Calculated properties

Calculations on K1 Na2 S1 (space group P-3m1) with phonons alone in PBEsol, at 300 K yield an electron mean free path at room temperature of 29.7 nm.
With r2SCAN+rVV10, we obtain for Br6 Cu2 Zr1 (space group Cm) a formation enthalpy of -1.02 eV/atom.
With r2SCAN+rVV10, we obtain for Bi2 Cl1 La1 O4 (space group P4/mmm) a calculated density of 7.76 g/cm^3, a signed distance to the hull of all other phases (positive above) of -45 meV/atom and a cohesive energy of the solid of 5.00 eV/atom.
With optB86b-vdW, we obtain for barium iodate (Ba(IO3)2) (space group Cm) a formation enthalpy of -1.16 eV/atom. Experiment gives Ba(IO3)2 (C2/c) a formation enthalpy of -1027 kJ/mol (298 K).